First-principles data

Calculations on Sn$_{2}$BiSbSe$_{5}$ [R3m] with DFT (LDA) yield a lowest ω$_{opt}$(Γ) (< 0 if imaginary) of 27.80 cm^-1.